D03 Mg3Y (space group Fm-3m), neutral Mg vacancy (next to 8 Mg), 32-atom cell by DFT-LDA → DOS near EF (about ±0.4 eV) 0.549 states/eV per atom